Within PET-OMat-S (machine-learned potential), CuNi2VS4 (P-42m) is found to have a single-crystal elastic constant C44 of 14.42 GPa, a ν_VRH of 0.278, an isotropic aggregate VP of 4.178 km/s, a transverse wave speed cT in a polycrystalline solid of 2.316 km/s and a ΘD (elastic) of 289.8 K.